Calculations on wurtzite-stannite Cu2CdGeS4 (space group Pmn21) (+1.6% uniaxial strain along [001], other dimensions held) with r2SCAN yield a hole mass (harmonic mean over directions) of 0.470 m_e, an energy relative to the unstrained cell of 1.973 meV/atom and a uniaxial stress, positive in tension of 2.231 GPa.
With SevenNet-0 (machine-learned potential), we obtain for Na2ScInCl6 (space group R3) (R3 order with 38% unlike pairs) a formation energy of -1.82 eV per atom.
With HSE06, we obtain for delafossite PtCoO₂ ([11̄00], [0001] shear strain component = +1.12%) a density of states within about 0.2 eV of the Fermi level of 0.063 states/eV per atom, an energy relative to the unstrained cell of 0.362 meV/atom and a shear stress of 1.017 GPa.
With r2SCAN, we obtain for Fe₂Pd₇ (space group Fmmm, #69) (FM) a magnetic moment of 1.01 μB per atom.
Calculations on Nb₆Zn₇ (space group R3̄m, #166) with r2SCAN yield a formation energy of -0.20 eV per atom.
Calculations on Cd₅Hg₃S₈ (space group P3m1, #156) ((112̄0) biaxial strain, ε = +1.6%) with PET-OMat-S+D3(BJ) (machine-learned potential) yield an energy relative to the unstrained cell of 2.936 meV/atom and a mean in-plane stress, positive in tension of 1.183 GPa.
Calculations on Hf₅Mn₄Cu (space group P4/mmm, #123) (uniaxial strain ε = -2.4% along [110]) with PBEsol yield a theoretical band gap of 0.00 eV.
With MACE-MPA-0 (machine-learned potential), we obtain for V₇Cr₆ (space group R3̄m, #166) a volume of 12.8 Å³ per atom.
With r2SCAN, we obtain for Sc₅Ag₄In (space group P4/mmm, #123) ((001) biaxial strain, ε = +1.5%) a lattice constant a of 3.485 Å, a lattice constant c of 17.07 Å, a density of 6.178 g/cm³, a mean distance to the nearest neighbour of 2.980 Å, a shortest distance from In to its first shell of neighbours of 3.095 Å and a longest distance from In to its first shell of neighbours of 3.506 Å.
With PBEsol, we obtain for BaPbTi₂O₆ (space group Pmm2, #25) (using the BaPbSn₂O₆ cell parameters) a theoretical smallest direct gap of 1.936 eV.
With PBEsol, we obtain for Ba₄ZnCuF₁₂ (space group C2/m, #12) a volume of 14.9 Å³ per atom.
With LDA, we obtain for wurtzite gallium(III) arsenide ((112̄0) biaxial strain, ε = -3%) an electron effective mass of 0.14 electron masses. Measurements on unstrained GaAs (zincblende, F-43m) find an electron mass of 0.068 m_e (300 K).
With r2SCAN, we obtain for FeAlSi₂ (space group Cmcm, #63) (uniaxial strain ε = +4.5% along [001]) a lattice constant a of 3.417 Å, a lattice constant b of 8.307 Å, a lattice constant c of 7.389 Å, a density of 4.402 g/cm³, a mean distance to the nearest neighbour of 2.365 Å and a shortest distance from Al to its first shell of neighbours of 2.355 Å.
Calculations on C8H20Cl4Se2Sn (space group P21/c) (at 1 GPa) with r²SCAN+D3(BJ) yield a theoretical band gap of 3.05 eV.
Calculations on Cs₂RhCl₄IBr (space group I4mm, #107) with PBEsol yield a density of states within about 0.2 eV of the Fermi level of 0.988 states/eV per atom, a spin polarisation near the Fermi level of -50.48 % and a largest spin moment on one atom of 0.445 μB.
Calculations on Au₄Ga₃Bi₃ (space group P3m1, #156) ((0001) biaxial strain, ε = -0.5%) with HSE06 yield a density of states within about 0.2 eV of the Fermi level of 0.342 states/eV per atom, an energy relative to the unstrained cell of 0.304 meV/atom and a mean in-plane stress, positive in tension of -0.487 GPa.
Calculations on Cd₅Hg₂S₇ (space group R3m, #160) with SevenNet-l3i5 (machine-learned potential) (remark: without LO-TO splitting) yield a highest zone-center phonon of 275 cm⁻¹.
Calculations on Pt2NiSi2 (space group P3m1) with GAM yield a formation energy of -0.18 eV per atom.
With r²SCAN+D3(BJ), we obtain for Cs₂InH₄F (space group P4/mmm, #123) an electron effective mass of 0.48 electron masses.
Calculations on TiVO₄ (space group P2₁2₁2₁, #19) with optB88-vdW yield a density of states within about 0.4 eV of the Fermi level of 0.319 states/eV per atom, a spin polarisation near the Fermi level of 80.93 % and a largest spin moment on one atom of 0.964 μB.
With HSE06, we obtain for Si2H7NS (space group Cc) (+0.75% biaxial strain in the (001) plane) a theoretical band gap of 4.03 eV.
Calculations on AgW3 (space group Fm-3m) with PET-OMat-S (machine-learned potential) yield a lowest optical phonon at the zone centre (negative if imaginary) of 93.41 cm⁻¹.
Calculations on InAl₇As₇Sb (space group Cm, #8) with r2SCAN (remark: doubtful) yield a hole mass (harmonic mean over directions) of 0.283 m_e.
Calculations on TaZrSTe₃ (space group P3m1, #156) with rev-vdW-DF2 yield a formation energy of -0.84 eV per atom.